Computed values

When ScAl2N3 (Cm, #8) is calculated with PBEsol, the mean Sc-site bond distance (CN = 4) is 2.080 Å.

When ScGa2AlN4 (Pm) is calculated with PBE, the mean Sc-site bond distance (CN = 4) is 2.077 Å.

We ran PBEsol on ScAl3N4 (Cm) and found that its mean Sc-site bond distance (CN = 4) is 2.038 Å.